{"formula": "MnSe (100) covered by SrNb6O16 (010)", "xc": "r²SCAN+rVV10", "work of separation [J/m²]": 0.59, "shortest distance across [Å]": 1.98, "interface dipole [eV]": 0.36}
{"formula": "ZrSe3 (001) covered by Sm (0001)", "xc": "r²SCAN+rVV10", "remark": "this method failed a lab check: work of separation", "work of separation [J/m²]": 2.94}